Calculated properties

We ran r2SCAN on Eu(HF)(BF4)2F (P21/m) and found that its magnetisation is 0.43 T.
When SrScAs (I4/mmm) is calculated with r²SCAN+rVV10, the resistivity times mean free path along worst axis is 155 ×10⁻¹⁶ Ω m² and the spin polarisation of current is 40 %.